Within r²SCAN+rVV10, the reaction NH3(g) + Cl* → NH2* + HCl(g) (exchange with a surface group; the molecule's H atom bonds to the surface group's Cl atom, and the rest of the molecule stays on the surface) at a surface In atom on otherwise clean InN(10-10) (a neighbouring N bears H, 1.61 nm² cell) (remark: not checked against measurements) is found to have a binding energy before reaction (negative if bound) of -1.72 eV and an overall reaction energy, from separated reactants to separated products of 0.98 eV.

the gas-phase reaction Mo(CO)5(NCMe) → Mo(CO)5 + MeCN (NCMe: acetonitrile) was studied in a collision-limit estimate on ωB97M-V//PBE0-D3(BJ) (remark: not checked against measurements), where its log10 of an upper bound on the high-pressure rate constant in s⁻¹ at 200 °C equals 4.6, its log10 of an upper bound on the high-pressure rate constant in s⁻¹ at 300 °C equals 6.9 and its log10 of an upper bound on the high-pressure rate constant in s⁻¹ at 400 °C equals 8.5.